Computed values

Crystal	Symmetry	System	Functional	Remark	Substitution energy [eV]
SrRu2IrGa4	R-3m	Mn substituting for Ir, 1 in 4	HSE06 hybrid DFT	doubtful	0.60
strontium ruthenium antimonide (SrRu4Sb12)	Im-3, No. 204	Bi atom occupying a Sb lattice site, 1 of 24 replaced	optB88-vdW	doubtful: it includes the strain energy of another functional's geometry	0.40
1T-vanadium diselenide	P-3m1, No. 164	Si atom occupying a Se lattice site, 1 of 18 replaced	rVV10	-	2.06
titanium tungsten phosphide (TiWP2)	P-3m1, No. 164	Zr atom occupying a W lattice site, 1 of 9 replaced	r2SCAN+SOC	-	-1.62
Mg2Cd4SSe5	Pm, No. 6	Sb atom occupying a Se lattice site (site 1 of 5), 1 of 10 replaced	DFT (PBEsol)	-	2.78
MgLa2Sn8	Cmmm	Ga substituting for Sn (site 2 of 3), 1 in 24	AM05	doubtful: it includes the strain energy of another functional's geometry	0.22
cobalt nickel germanide (Co3Ni5Ge8)	Pm, No. 6	In atom occupying a Ge lattice site (site 2 of 8), 1 of 16 replaced	PET-OMAD-S (machine-learned potential)	-	1.12
Na2LaO6I	R-3, No. 148	N atom occupying an O lattice site, 1 of 18 replaced	r2SCAN+D3(BJ)-ATM	doubtful: it includes the strain energy of another functional's geometry	4.95
tetragonal scheelite BVO	-	Ni atom occupying a vanadium lattice site, 1 of 4 replaced	DFT (PBEsol)	-	8.57
Cu2ZnSnS4 (CZTS)	I-4, No. 82	Hf atom occupying a Zn lattice site, 1 of 5 replaced	r2SCAN meta-GGA	-	0.03
PtNi3Si4	P21/m	Zn substituting for Si (next to 6 Ni and 2 Si), 1 in 16	HSE06 hybrid DFT	-	0.35
TaNb3C4	Pm-3m	W substituting for Ta, 1 in 4	DFT (PBEsol)	doubtful	1.53
barium cobalt molybdenum oxide (Ba2CoMoO6)	Fm-3m, No. 225	W atom occupying a Mo lattice site, 1 of 4 replaced	MS1	doubtful: it includes the strain energy of another functional's geometry	-0.72
BaH5O3Br	P4/nmm, No. 129	Te atom occupying a Br lattice site, 1 of 4 replaced	rVV10	-	3.45
La3CuGeS7	P63, No. 173	Bi atom occupying a S lattice site (site 2 of 3), 1 of 14 replaced	r2SCAN+D3(BJ)-ATM	-	4.46
Sr3CaIrO6	R-3c	S substituting for O, 1 in 24	r2SCAN+D3(BJ)	doubtful: it includes the strain energy of another functional's geometry	2.37